Computed values

Calculations on neutral antisite tungsten on the molybdenum sublattice (site 2 of 2) in ordered W<sub>0.25</sub>Mo<sub>0.75</sub>Te<sub>2</sub> (space group Imm2, No. 44) (24-atom cell, from the pure elements) with rev-vdW-DF2 yield a defect formation enthalpy ΔH<sub>f</sub> of 0.62 eV.
With DFT (r2SCAN), we obtain for a neutral missing scandium atom (site 3 of 3) in YSc<sub>3</sub>InN<sub>5</sub> (space group Imm2, No. 44) (30-atom cell, from the pure elements) (remark: doubtful: it includes the strain energy of another functional's geometry) a defect formation enthalpy ΔH<sub>f</sub> of 9.50 eV.
Calculations on neutral antisite lithium on the tin sublattice (site 1 of 2) in LiSbSn<sub>2</sub>O<sub>6</sub> (space group R3, No. 146) (30-atom cell, from the pure elements) with DFT (PBE) (remark: doubtful) yield a defect formation enthalpy ΔH<sub>f</sub> of -0.67 eV.
Calculations on a neutral H interstitial in ReMoO6 (space group P4mm) (32-atom cell, from the pure elements) with DFT (PBE) (remark: doubtful) yield a defect formation enthalpy ΔH<sub>f</sub> of -0.49 eV.
With MACE-MPA-0 (machine-learned potential), we obtain for a neutral missing sulfur atom (site 2 of 6) in ordered SnS<sub>1.5</sub>Se<sub>0.5</sub> (space group P3m1, No. 156) (36-atom cell, from the pure elements) (remark: doubtful: it includes the strain energy of another functional's geometry) a defect formation enthalpy ΔH<sub>f</sub> of 1.13 eV.
Calculations on a neutral missing tellurium atom (site 5 of 5) in ordered Sb<sub>2</sub>Se<sub>0.5</sub>Te<sub>2.5</sub> (space group P1, No. 1) (30-atom cell, from the pure elements) with SevenNet-l3i5 (machine-learned potential) yield a defect formation enthalpy ΔH<sub>f</sub> of 0.89 eV.
With DFT (r2SCAN), we obtain for a neutral B interstitial in Pd (space group I4/mmm) (under +1% of biaxial strain in the (001) plane, 27-atom cell, from the pure elements) a defect formation enthalpy ΔH<sub>f</sub> of -1.17 eV.
Calculations on a neutral missing gallium atom (site 2 of 4) in InGa<sub>4</sub>AlP<sub>6</sub> (space group P3m1, No. 156) (36-atom cell, from the pure elements) with DFT (r2SCAN) yield a defect formation enthalpy ΔH<sub>f</sub> of 4.75 eV.